Crystal & Symmetry & Case & Functional & Remark & Substitution energy E$_{sub}$ [eV] \\
\hline
Al$_5$PSb$_4$ & Cm, monoclinic & point defect Ge$_{P}$, 1 in 5 & r2SCAN+rVV10 & doubtful & 1.68 \\
In$_2$PbBr$_6$ & R3, rhombohedral & point defect Hg$_{In}$ (site 1 of 2), 1 in 8 & PBEsol & - & 2.06 \\
Bi$_4$Ta$_2$O$_{11}$ & P$\bar{1}$, triclinic & point defect Zr$_{Ta}$ (site 1 of 2), 1 in 4 & r2SCAN & - & 0.66 \\
Ti$_3$Rh$_2$Au & P4/mmm, tetragonal & point defect Zr$_{Ti}$ (next to 8 Rh and 4 Ti), 1 in 12 & MACE-MPA-0 (machine-learned potential) & - & 0.38 \\
Y6Co2Zn & Immm & Ta substituting for Y (13-fold site), 1 in 24 & SG4 & doubtful: it includes the strain energy of another functional's geometry & 1.06 \\
layered perovskite potassium tetrafluorozincate & - & point defect Cl$_{F}$ (6-fold site), 1 in 20 & HSE06 & - & 2.57 \\
Ba$_5$Ag & P4/mmm, tetragonal & point defect Mg$_{Ag}$, 1 in 4 & r2SCAN & - & 0.52 \\
CaNi$_3$Si$_2$ & P6/mmm, hexagonal & point defect Ge$_{Si}$, 1 in 12 & BEEF-vdW & doubtful: it includes the strain energy of another functional's geometry & 0.46 \\
Sr$_2$MgGa$_3$Sn$_4$ & C222, orthorhombic & point defect Bi$_{Sn}$ (site 1 of 3), 1 in 12 & r2SCAN & - & 0.19 \\
Mg5Rh2Pt & Pbam & Ni substituting for Pt, 1 in 4 & r2SCAN & - & 1.82 \\
Sr$_2$AuCu & P2$_1$/m, monoclinic & point defect Na$_{Sr}$ (next to 3 Au and 4 Cu), 1 in 16 & HSE06 & - & 0.65 \\
AuCu$_2$Sn$_3$ & P$\bar{3}$m1, trigonal & point defect Al$_{Sn}$ (site 2 of 3), 1 in 18 & r2SCAN & - & -0.20 \\